free-standing (001) slab of polar orthorhombic (Pca21) ZrO2 with 4 cation layers, polar direction [001], H2O taken up on top and bottom (2 each per 27 Å² cell), faces identified by the polarization of the freshly cut slab by one-shot HSE06 on r²SCAN+rVV10 orbitals and geometries (remark: not checked against measurements; the film left that phase as it relaxed, and what it became depends on the search; sensitive to the arrangement of H; the k-mesh can miss a band edge) -> ionisation energy of the positively polarised face 5.97 eV, ionization energy (IE) at the face with negative polarization charge 5.99 eV, electron affinity of the positive polar surface 0.57 eV, electron affinity E_vac − EC on the side with negative bound polarization charge 0.59 eV, theoretical energy gap (counting any surface states) 5.40 eV
m-Hf0.5Zr0.5O2 (100) slab in vacuum (P21/c, 6 cation layers), alternate-plane Hf/Zr ordering, 1×2 lateral supercell, bare surfaces by r²SCAN+rVV10 (remark: not checked against measurements; the k-mesh can miss a band edge) -> ionisation energy I (mean of top and bottom faces) 7.53 eV, χ (mean of both faces) 3.54 eV, theoretical energy gap (counting any surface states) 3.99 eV